Within HSE, an IrRh$_2$(001) slab (I4$_1$/amd) (22.8 Å film) is found to have a workfunction of 5.50 eV. a Co$_3$FeGa$_2$(101) slab (P4/mmm) (10.8 Å film) was studied in HSE, where its workfunction equals 4.22 eV.